Computed values

At the LDA level, Mn₃Sn (space group Fm3̄m) (remark: not the ground state; doubtful: it includes the strain energy of another functional's geometry) shows a heat of formation of 0.52 eV per atom.
According to evGW@r²SCAN, Li₂LaSbTe₃S (space group Pm) has a computed band gap of 1.71 eV.
According to r2SCAN, BaTa₂O₆ (barium metatantalate) (space group C2/m) has a volume per atom of 15.7 Å^3/atom.
At the r2SCAN level, SnCd₄Se₄Te (space group R3m) (+2.4% equibiaxial strain in (0001)) shows a strain along the (0001) plane normal of -2.206 %.
At the optPBE-vdW level, YCoZn4 (space group F-43m) shows a volume per atom of 15.9 Å^3/atom.
At the WC level, PbGe₃O₈ (space group C2/m) shows a computed Eg (direct) of 0.390 eV.
According to MACE-MPA-0 (machine-learned potential), CuAg₂In₂ (space group P3̄m1) has a min. optical phonon freq. at Γ (imag. as negative) of 51.79 1/cm.
According to r2SCAN, MgRh₂S₄ (space group Fd3̄m) has an electron effective mass m* of 0.42 mₑ.
At the HSE06 level, Mn₂Ir₃Ge (space group P3̄m1) (pressurized to 6 GPa) shows a C13 of 156.2 GPa, a C33 of 437.1 GPa, a C44 of 94.50 GPa, a largest atomic spin magnetic moment of 4.103 Bohr magnetons, a Poisson's ratio (Hill) of 0.319 and a longitudinal wave velocity of the polycrystalline aggregate of 5.065 km/s.
According to PBEsol, Ag₃Zn (space group Fm3̄m) (lattice parameters set to Li₃Zn values) has a mean NN distance of 2.743 Å and a ⟨dNN⟩ (Ag site, 8-fold coordination) of 2.743 Å.
At the HSE06 level, BaCa₂Zn₁₁ (space group Immm) (shear strain of +3.38% between the [001] and [100] directions) shows an electronic density of states near the Fermi level (within about 0.4 eV) of 0.304 states/eV per atom, an energy relative to the unstrained structure of 1.533 meV atom⁻¹ and a shear stress component of 0.734 GPa.
According to HSE12, SrLa₂HfO₆ (space group R3̄) has a computed Eg (direct) of 6.225 eV.
At the LDA level, W₅Se₈ (space group C2/m) (lattice parameters set to W₅Te₈ values) shows an electronic density of states near the Fermi level (within about 0.4 eV) of 0.673 states/eV per atom.
According to PBEsol, YZn₂Ga₆ (space group P6/mmm) has a computed band gap of 0.00 eV.
According to PBEsol, In₄Ga₃P₅Sb₂ (space group R3m) has a heat of formation of -0.02 eV per atom.
According to MS0, Sr₂Ag₂ZrSe₄S (space group Cm) has a volume per atom of 25.0 Å^3/atom.